Simulation summary

SiC (Imm2), at 2 GPa; r²SCAN; lowest q = 0 optical phonon frequency ν$_{opt}$ (minus sign if imaginary): 324.1 cm⁻¹
AuSr$_{2}$ (I4/mmm); PBEsol; lowest q = 0 optical phonon frequency ν$_{opt}$ (minus sign if imaginary): 67.80 cm⁻¹; phonon-limited basal-plane resistivity at room temperature: 18.13 μΩ-cm; phonon-induced electrical resistivity in the c direction at room temperature: 16.62 μΩ-cm; electron-phonon interaction constant lambda: 0.275; mean free path of electrons at room temperature: 9.558 nm